DFT results

compound; symmetry; case; functional; remark; result
tetragonal GaTaO4; I4_1md, #109; -; DFT-PBEsol; -; computed smallest direct gap 2.352 eV
tetragonal ScFeSi; P4/nmm, #129; Co substituting for Fe, substitution level 1/8; DFT-r2SCAN; -; density of states within about 0.4 eV of the Fermi level 0.666 states/eV per atom
monoclinic TaNbAsP; Pc, #7; Ti substituting for Ta (site 1 of 2), substitution level 1/8; DFT-HSE06; -; computed gap between filled and empty levels 0.000 eV
CsNaTe; P4/nmm; (100) surface, 5.2 Å film; MVS; -; computed smallest direct gap 2.794 eV
orthorhombic BaSrCdAs2 (100) surface; Cmc2_1, #36; film thickness 6.7 Å; DFT-PBEsol; -; electron affinity 3.30 eV
CaGe2P2; C2/m; -; DFT (LDA); -; "reflectance at 589 nm 48.99 %; refractive index at 589 nm 5.045; extinction coefficient at 589 nm 1.738; refractive index at 193 nm 0.668; extinction coefficient at 193 nm 2.163"
cubic HfRhPdSn; F-43m, #216; neutral Sn vacancy defect, 32 atoms per supercell, pure elements as reference; DFT-r2SCAN; -; formation energy 2.03 eV
tetragonal IrAu2Zn5; I4/mmm, #139; -; DFT-PBEsol; -; "density of states within about 0.2 eV of the Fermi level 0.271 states/eV per atom; shear modulus (Hill average) 49.05 GPa; Young's modulus (Hill average) 133.2 GPa; elastic constant C11 216.9 GPa; elastic constant C12 111.5 GPa; elastic constant C13 140.0 GPa"
trigonal HgP2; P-3m1, #164; neutral P vacancy defect, P-rich case, periodic cell with 27 atoms; DFT (LDA); doubtful: it includes the strain energy of another functional's geometry; formation energy 1.93 eV
monoclinic Sc3AsTe3; P2_1/m, #11; neutral As vacancy defect, 28 atoms per supercell, pure elements as reference; r²SCAN+D3(BJ); -; formation energy 4.11 eV
tetragonal Cs2SnBr4I2; I4/mmm, #139; -; DFT-PBEsol; -; formation energy -1.32 eV/atom
monoclinic MgCdHg8S8Se2; C2, #5; -; MACE-MPA-0 (machine-learned potential); -; "transverse speed of sound in a polycrystal 1.472 km/s; elastic Debye temperature 163.7 K"